Calculated properties

Within r²SCAN, K₂Mn₃S₄ (potassium manganese sulfide) (P2/c, No. 13) is found to have an isochoric specific heat at 298 K of 0.561 J/(g K).
CaSn₂O₃ (calcium tin oxide) (Pnma, No. 62) was studied in r2SCAN+rVV10, where its isochoric specific heat at 298 K equals 0.387 J/(g K).
Within r²SCAN, La2Be2O5 (C2/c) is found to have an isochoric specific heat at 298 K of 0.426 J/(g K).
Within r2SCAN+U, BaY2NiO5 (Immm) is found to have an isochoric specific heat at 298 K of 0.413 J/(g K).
Within r2SCAN+rVV10, HgZnTe₂ (mercury zinc telluride) (I4̄2d, No. 122) is found to have an isochoric specific heat at 298 K of 0.186 J/(g K).
Na2Mg2AsP (P4mm) was studied in r²SCAN, where its isochoric specific heat at 298 K equals 0.690 J/(g K).
Within r2SCAN+rVV10, Cs₂WS₄ (cesium tungsten sulfide) (Pnma, No. 62) is found to have an isochoric specific heat at 298 K of 0.276 J/(g K).
ScAlCO (R-3m) was studied in r²SCAN, where its isochoric specific heat at 298 K equals 0.707 J/(g K).
Within r²SCAN, ZnBe₃Se₄ (zinc beryllium selenide) (P4̄3m, No. 215) is found to have an isochoric specific heat at 298 K of 0.411 J/(g K).
Within r²SCAN, Cd₃SiO₅ (P4/nmm, No. 129) is found to have an isochoric specific heat at 298 K of 0.388 J/(g K).
BaPr₂MnS₅ (barium praseodymium manganese sulfide) (I4/mcm, No. 140) was studied in r²SCAN, where its isochoric specific heat at 298 K equals 0.331 J/(g K).
Within r²SCAN, Sm₄O₄Se₃ (Amm2, No. 38) is found to have an isochoric specific heat at 298 K of 0.266 J/(g K).